DFT results

| formula | space group | method | result |
|---|---|---|---|
| orthorhombic Li2CaGeO4 | Pmn2_1 | G0W0 with spin-orbit coupling | calculated band gap 7.20 eV |
| orthorhombic Dy3Hg2ZnSn2 | Cmcm | DFT (r2SCAN) | formation energy -0.61 eV/atom |